## non-crystalline In2O3, reaction In-O + H2 → In-H + H-O of one molecule with one In-O bond, at one 2.13 Å bond chosen for a low-lying TS, where the attacked In has 5 O neighbors and the leaving O has 4 In, at 102°, 112° and 141° to the bond
PBE0-D3(BJ) on r²SCAN+rVV10 geometries results
remark: a learned potential made the glass; reducing the cations instead may be far more favourable
calculated gap of the cell at Γ (at the transition state): 2.81 eV
calculated gap of the cell at Γ (in the product): 2.03 eV

## amorphous GeSe, reaction Ge-Ge + HCl → Ge-Cl + H-Ge of one molecule with one Ge-Ge bond, at one 2.6 Å bond picked for a low transition state, with the attacked Ge bonded to 3 Se and 1 Ge, and the leaving Ge to 2 Se and 1 Ge at angles of 92° and 93° to the bond
PBE0-D3(BJ) on r²SCAN+rVV10 geometries results
remark: a learned potential made the glass; the attacked bond doesn't fully break
calculated gap of the cell at Γ (in the product): 1.81 eV